{"formula": "SnSi3O8", "sg": "Imm2", "xc": "SevenNet-0 (machine-learned potential)", "isotropic shear modulus μ (Hill approximation) [GPa]": 129.7, "E_Hill [GPa]": 327.7, "highest Gamma-point phonon wavenumber of the calculated cell [cm^-1]": 927.4, "ΔE relative to the Cmmm configuration [meV atom⁻¹]": 8.507}
{"formula": "Sc2GaN3", "sg": "No. 15", "xc": "LDA", "remark": "doubtful: it includes the strain energy of another functional's geometry", "ΔE relative to the Immm configuration [meV atom⁻¹]": 3.521}
{"formula": "BaSrHf2O6", "sg": "No. 123", "case": "+3% isotropic strain within the (110) plane", "xc": "PET-OMAD-S (machine-learned potential)", "volume per atom [Å3/atom]": 14.6}
{"formula": "PbAl2SnO6", "sg": "No. 121", "xc": "GGA-PBEsol", "electron effective mass m* [m0]": 0.64}
{"formula": "Ba2SrWO6", "sg": "No. 148", "xc": "r²SCAN", "calculated electronic band gap [eV]": 3.43}
{"formula": "Cd5HgTe6", "sg": "No. 156", "xc": "GGA-PBE", "remark": "doubtful: the gap is so narrow that the bands may be inverted", "electron effective mass m* [m0]": 0.03}
{"formula": "MgCdZn2O4", "sg": "Cm", "case": "-2% biaxial strain in the (001) plane", "xc": "GGA-PBE", "electron effective mass m* [m0]": 0.17}
{"formula": "NiGeSe2", "sg": "No. 99", "case": "at the lattice parameters of PbGeSe2", "xc": "GGA-PBE", "magnetic moment per atom [μB per atom]": 0.29}
{"formula": "La2Mn3Ir3Ge4", "sg": "No. 10", "case": "-0.75% isotropic strain within the (001) plane", "xc": "GGA-PBE", "magnetic moment per atom [μB per atom]": 0.58}
{"formula": "delta3-MoN", "case": "-1.5% uniaxial strain parallel to [0001]", "xc": "MS2", "density of electronic states g(E) within roughly 0.4 eV on either side of the Fermi level [states/eV per atom]": 0.369}
{"formula": "cubic perovskite MgSnO3", "xc": "GGA-PBEsol", "isotropic shear modulus μ (Hill approximation) [GPa]": 72.78, "E_Hill [GPa]": 186.6, "elastic constant C11 [GPa]": 280.8, "elastic constant C12 [GPa]": 73.70, "elastic constant C44 [GPa]": 57.29}
{"formula": "δ-TiCu", "case": "+2.4% uniaxial strain parallel to [100]", "xc": "PET-OMat-S (machine-learned potential)", "remark": "without LO-TO splitting", "top zone-centre optical mode [cm^-1]": 217}
{"formula": "WMoGe2Si2", "sg": "No. 38", "xc": "PET-OMAD-S (machine-learned potential)", "formation energy [eV/atom]": -0.31}
{"formula": "LaTi3Si4", "sg": "No. 6", "case": "-2.4% isotropic strain within the (010) plane", "xc": "r²SCAN", "volume per atom [Å3/atom]": 17.3}
{"formula": "KHF2", "sg": "No. 140", "case": "+1.5% uniaxial strain parallel to [100]", "xc": "r²SCAN", "electron effective mass m* [m0]": 0.57}
{"formula": "NiHfF6", "sg": "No. 225", "xc": "PBE+U", "isotropic shear modulus μ (Hill approximation) [GPa]": 33.37, "E_Hill [GPa]": 87.83, "elastic constant C11 [GPa]": 189.7, "elastic constant C12 [GPa]": 24.49, "elastic constant C44 [GPa]": 16.25, "largest atomic spin magnetic moment [μB]": 1.823}